At the GGA-PBEsol level, Zr₂PdSi₂ (Immm) shows a longitudinal speed of sound in a polycrystal of 6.563 km/s, a transverse speed of sound in a polycrystal of 3.787 km/s and an elastic Debye temperature of 490.3 K.
According to GGA-PBEsol, LaAuSi (Pmma) has a longitudinal speed of sound in a polycrystal of 3.810 km/s, a transverse speed of sound in a polycrystal of 1.822 km/s and an elastic Debye temperature of 215.8 K.
According to GGA-PBEsol, BeCuAgSnTe₄ (I-4) has a longitudinal speed of sound in a polycrystal of 3.602 km/s, a transverse speed of sound in a polycrystal of 1.801 km/s and an elastic Debye temperature of 198.5 K.
According to HSE, Ir2CuPtAl4 (C222) has a longitudinal speed of sound in a polycrystal of 5.438 km/s, a transverse speed of sound in a polycrystal of 2.958 km/s and an elastic Debye temperature of 410.5 K.